First-principles data

In-Ga-O in the amorphous phase (In:Ga at. ratio 1:1), O atom (bonded to 3 In at 2.04 to 2.10 Å), defect-free quenched configuration #6 | r²SCAN with semicore states (remark: such values missed their lab check; a learned potential made the glass) | ¹⁷O QCC (C_Q): 5.07 MHz
a-In–Ga–Zn–O with cation ratio In:Ga:Zn = 1:2:1, O atom (bonded to 1 Ga and 3 Zn; 3.65 Å from the defect) at interstitial H (charge -1; as H on metal; nearest metals Ga at 1.6 Å, In at 2.1 Å, Zn at 2.9 Å, Zn at 3.4 Å and Zn at 3.4 Å) | LAK on r²SCAN geometries (remark: such values missed their lab check; a learned potential made the glass; usually not the lowest form at this charge; includes a lasting rearrangement of the glass) | ¹⁷O QCC (C_Q): 4.66 MHz
Ga-Zn-O in the amorphous phase (Ga:Zn at. ratio 5:1), O atom (bonded to 3 Ga; 3.01 Å from the defect) at interstitial H (charge +1; as a hydroxyl; nearest metals Ga at 2.4 Å, Ga at 2.4 Å, Ga at 2.8 Å, Ga at 3.0 Å and Ga at 3.1 Å) | HSE06 on r²SCAN geometries (remark: such values missed their lab check; a learned potential made the glass) | ¹⁷O QCC (C_Q): 4.77 MHz
a-In–Ga–Zn–O with cation ratio In:Ga:Zn = 2:1:3, O atom (bonded to 1 In and 3 Zn; 3.72 Å from the defect) at interstitial H (charge +1; as a hydroxyl; nearest metals In at 2.4 Å, Zn at 2.4 Å, Zn at 2.5 Å, Zn at 2.6 Å and Zn at 2.7 Å) | HSE06 on r²SCAN geometries (remark: such values missed their lab check; a learned potential made the glass) | ¹⁷O QCC (C_Q): 1.37 MHz
a-In–Ga–Zn–O with cation ratio In:Ga:Zn = 4:1:1, O atom (bonded to 2 In and 1 Ga at 1.85 to 2.17 Å), defect-free quenched configuration #7 | LAK on r²SCAN geometries (remark: such values missed their lab check; a learned potential made the glass) | ¹⁷O QCC (C_Q): 4.79 MHz
In-Zn-O in the amorphous phase (In:Zn at. ratio 5:1), O atom (bonded to 4 In; 3.86 Å from the defect) at interstitial H (charge -1; as H on metal; nearest metals In at 1.7 Å, In at 1.8 Å, In at 2.7 Å, Zn at 3.4 Å and Zn at 3.6 Å) | LAK on r²SCAN geometries (remark: such values missed their lab check; a learned potential made the glass; usually not the lowest form at this charge) | ¹⁷O QCC (C_Q): 1.36 MHz
amorphous Ga-Zn oxide (Ga:Zn = 1:1), O atom (bonded to 3 Ga; 3.29 Å from the defect) at interstitial H (charge -1; as a hydroxyl; nearest metals Zn at 2.4 Å, Ga at 2.4 Å, Zn at 2.4 Å, Zn at 2.6 Å and Ga at 3.2 Å) | r²SCAN (remark: such values missed their lab check; a learned potential made the glass; metals trap two of the electrons; includes a lasting rearrangement of the glass) | ¹⁷O QCC (C_Q): 5.04 MHz | electric-field-gradient (EFG) asymmetry η: 0.28
amorphous In-Zn oxide (In:Zn = 2:1), O atom (bonded to 2 In and 1 Zn at 1.93 to 2.23 Å), defect-free, quenched sample 5 | LAK on r²SCAN geometries (remark: such values missed their lab check; a learned potential made the glass) | ¹⁷O QCC (C_Q): 4.60 MHz
a-In–Ga–Zn–O with cation ratio In:Ga:Zn = 1:1:2, O atom (bonded to 2 In and 1 Ga at 1.81 to 2.12 Å), defect-free quenched configuration #8 | r²SCAN with semicore states (remark: such values missed their lab check; a learned potential made the glass) | ¹⁷O QCC (C_Q): 4.96 MHz
a-In–Ga–Zn–O with cation ratio In:Ga:Zn = 2:3:1, O atom (bonded to 2 Ga at 1.84 to 1.87 Å), defect-free quenched configuration #5 | LAK on r²SCAN geometries (remark: such values missed their lab check; a learned potential made the glass) | ¹⁷O QCC (C_Q): 4.94 MHz
amorphous-phase Ga2O3, O atom (bonded to 2 Ga; to 3 Ga without the defect; 1.47 Å from the defect) at interstitial H (charge -1; as a hydroxyl; nearest metals Ga at 2.4 Å, Ga at 2.5 Å, Ga at 2.6 Å, Ga at 2.6 Å and Ga at 2.9 Å) | LAK on r²SCAN geometries (remark: such values missed their lab check; a learned potential made the glass; metals trap two of the electrons; includes a lasting rearrangement of the glass) | ¹⁷O QCC (C_Q): -5.62 MHz
In-Zn-O in the amorphous phase (In:Zn at. ratio 1:2), O atom (bonded to 1 In and 3 Zn; 2.63 Å from the defect) at an O vacancy (charge 0; the missing O was bonded to 2 In and 2 Zn; nearest metals Zn at 1.5 Å, Zn at 1.6 Å, In at 2.3 Å, In at 2.6 Å and Zn at 2.9 Å) | LAK on r²SCAN geometries (remark: such values missed their lab check; a learned potential made the glass) | ¹⁷O QCC (C_Q): 2.92 MHz